DFT results

a free-standing (110) film of 8 cation layers cut from polar orthorhombic (Pca21) Hf0.5Zr0.5O2, polar axis c, Hf and Zr in alternate planes, at -3% biaxial strain, bare by HSE06 on r2SCAN+rVV10 geometries (remark: not checked against measurements; it may have no barrier to the lower form; only metastable; the k-mesh can miss a band edge) -> EA (bulk band edge, mean of both faces) 1.02 eV
a free-standing (001) film of 6 cation layers cut from monoclinic (P21/c) ZrO2, with 2 H2O taken up on each face per 27 Å² cell by HSE06 on r2SCAN+rVV10 geometries (remark: not checked against measurements; sensitive to the arrangement of H; the k-mesh can miss a band edge) -> EA (bulk band edge, mean of both faces) 1.87 eV
a free-standing (101) film of 8 cation layers cut from polar orthorhombic (Pca21) HfO2, polar axis c, with 1 × (NH2⁻ added on the positive face and H⁺ added on the negative face) per 36 Å² cell by r2SCAN+rVV10 (remark: not checked against measurements; sensitive to the arrangement of H; the k-mesh can miss a band edge) -> depth of the bulk conduction band minimum below the vacuum level of the positive polar face 1.59 eV, electron affinity (EA) based on the bulk conduction band edge, on the face with negative polarisation charge 1.23 eV